compound & symmetry & case & method & volume change [%] \\
\hline
tetragonal lanthanum dicarbide & - & under 4 GPa & PBE & -4.034 \\
CoRh4Al5 & P4/m & at 20 GPa & PBEsol & -7.703 \\